First-principles data

Within PBE, KCoO2 (I-42d) is found to have a ρ of 3.57 g/cm³, a ΔE vs. competing phases of 26 meV per atom, a crystal binding energy relative to isolated atoms of 4.26 eV/atom and a density of states at the Fermi level of 0.41 per eV per atom. In experiments on KCoO2 (tetragonal, P4/nmm), the density is 3.65 g/cm³ (powder, directly measured, not X-ray density).
Sc(OH)2Br (Pcca) was studied in r2SCAN+rVV10, where its calculated Eg (direct) equals 4.58 eV.
HfOs2 (P6_3/mmc) was studied in r2SCAN, where its atomic volume equals 17 A^3/atom.
Within r2SCAN, Cu2IO6 (P4_2/mnm) is found to have a net magnetization of 0.0 μB per atom.
Within HSE06, filled skutterudite ThRu4P12 is found to have a calculated Eg (direct) of 0.80 eV.
Within r2SCAN, LuVO3 (Cc) is found to have a formation energy from the elements of -3.2 eV/atom.
Nb2CN (R3m) was studied in r2SCAN, where its ρ equals 7.91 g/cm³, its ΔE vs. competing phases equals 77 meV per atom, its crystal binding energy relative to isolated atoms equals 7.23 eV/atom and its density of states at the Fermi level equals 0.44 per eV per atom.
Zr2FeOs3 (P6_3/mmc) was studied in r2SCAN, where its ρ equals 13.74 g/cm³, its crystal binding energy relative to isolated atoms equals 7.11 eV/atom and its density of states at the Fermi level equals 1.007 per eV per atom.
Within r2SCAN+rVV10, CsPaS3 (Cmcm) is found to have a formation energy from the elements of -1.8 eV/atom.
CsBrF6 (R-3) was studied in r2SCAN, where its net magnetization equals 0.0 μB per atom.
Within r2SCAN+U, Rb3Co3F14 (P-1) is found to have a calculated Eg (direct) of 2.24 eV.
Within r2SCAN, K11Sb4 (Pm-3m) is found to have a max. atomic moment of 0.16 μB, a magnetization of 0.02 T, an unsigned degree of spin polarisation at EF of 93 % and an energy advantage of parallel spin alignment over the best alternative arrangement of 9 meV per magnetic atom.
Na2Li2BaTe3 (P4mm) was studied in HSE06, where its calculated Eg (direct) equals 2.39 eV.
TiSi2O6 (P-1) was studied in r2SCAN+rVV10, where its modulus of rigidity (G) equals 35.5 GPa and its tensile modulus equals 89.3 GPa.
Within HSEsol, ordered Rb0.5Li0.5AlSe2 (P2_1/m) is found to have a net magnetization of 0.0 μB per atom.
FeF6 (R-3) was studied in r2SCAN+U, where its atomic volume equals 13 A^3/atom.